Computed values

GeS2-II, (110)-oriented surface, 7.9 Å film by HSE06@PBE -> theoretical band gap 3.03 eV; vs experiment: bulk GeS2 (phase not stated): band gap 3.4 eV
KAgSb2S4 in C2, no. 5, (100)-oriented surface, 6.8 Å film by r²SCANh -> theoretical band gap 2.44 eV